a-InGaZnO$_{4}$ model prepared by cooling at 270 K/ps, O atom (bonded to 1 In and 2 Ga; 3.22 Å from the defect) at an O vacancy holding two H (charge 0; as two H on metals; the missing O was bonded to 3 Zn; nearest metals Zn at 1.6 Å, Zn at 2.1 Å, Zn at 2.3 Å, Zn at 3.1 Å and In at 3.7 Å) | r2SCAN (remark: not checked against measurements; a learned potential made the glass; with the core hole its sign may differ) | initial-state O 1s binding energy relative to the average for oxygen in the defect-free film -0.36 eV | O 1s BE shift (initial state only, same atom, defective minus pristine) -0.03 eV